Calculated properties

Formula & Space group & Case & Method & Cubic force at classical thermal amplitudes (% of harmonic) & Γ$_{4ph}$ as a percentage of Γ$_{total}$ for heat-carrying phonons & Percentage of lattice thermal conductivity from wave-like tunnelling \\
\hline
monoclinic Li$_{4}$RhSbO$_{6}$ & C2 & temperature: 300 K & r2SCAN meta-GGA & 16 & 20 & 16 \\
orthorhombic AlWO$_{4}$ & Cmmm & temperature: 300 K & r2SCAN+U & 13 & 4 & 2 \\
K2Hf3OF12 & R-3m & at 300 K & r2SCAN meta-GGA & 15 & 8 & 28 \\
Ga(SO4)F & C2/c & at 600 K & r2SCAN meta-GGA & 18 & 34 & 25 \\
monoclinic LiCrP$_{2}$O$_{7}$ & P2$_{1}$ & temperature: 300 K & r2SCAN+U & 13 & 13 & 6 \\
monoclinic Na$_{2}$TiO$_{3}$ & C2/c & temperature: 600 K & r2SCAN meta-GGA & 24 & 12 & 17 \\
CuCr3(PO4)4 & Pm & at 300 K & r2SCAN+U & 14 & 5 & 2 \\
monoclinic MgFeF$_{5}$ & P2$_{1}$/c & temperature: 300 K & r2SCAN+U & 19 & 14 & 38 \\